{"formula": "Fe1 Mn1", "sg": "Cmmm, No. 65", "case": "+2.4% (010) biaxial strain", "xc": "DFT-PBEsol", "remark": "doubtful", "volume [Å³ per atom]": 10.7}
{"formula": "Ba1 Cd1 Ga2 Pt1", "sg": "I4̄m2, No. 119", "case": "under uniaxial strain of -0.75% in the [110] direction", "xc": "DFT-r2SCAN", "volume [Å³ per atom]": 23.1}
{"formula": "C3 Cr2 Hf2", "sg": "R3m, No. 160", "xc": "DFT-PBEsol", "volume [Å³ per atom]": 11.2}
{"formula": "Ba1 Ca5 O6", "sg": "C2/m, No. 12", "case": "+3% (001) biaxial strain", "xc": "DFT-PBEsol", "volume [Å³ per atom]": 15.4}
{"formula": "Na3Ba3As2Bi", "sg": "P-62m", "case": "at 4.5 GPa", "xc": "BEEF-vdW", "volume [Å³ per atom]": 29.2}
{"formula": "Mg4 Ni1 Sc5", "sg": "P4/mmm, No. 123", "case": "under uniaxial strain of -1% in the [001] direction", "xc": "DFT-r2SCAN", "volume [Å³ per atom]": 21.8}
{"formula": "Cu1 Ga2 La1 Pt4", "sg": "C2/m, No. 12", "case": "+1.5% (001) biaxial strain", "xc": "SevenNet-l3i5 (machine-learned potential)", "volume [Å³ per atom]": 17.8}
{"formula": "Co1 Ni1", "sg": "Pm3̄m, No. 221", "xc": "DFT-r2SCAN", "volume [Å³ per atom]": 11.0}